Computed values

According to r2SCAN+rVV10, a substrate-free HfO2 film with a thickness of 8 cation layers, cut parallel to the (101) plane of the polar Pca21 crystal (polar c axis, 3 HCl adsorbed on each surface per 36 Å² cell, surfaces labeled by the as-cut polarization) (remark: not checked against measurements; the film left that phase as it relaxed, and what it became depends on the search; sensitive to the arrangement of H; the k-mesh can miss a band edge) has an ionisation energy (polarization's positive face) of 7.65 eV, an ionisation energy (polarization's negative face) of 7.93 eV, an electron affinity (polarization's positive face) of 3.26 eV, an electron affinity (polarization's negative face) of 3.54 eV and a calculated band gap (counting any surface states) of 4.4 eV.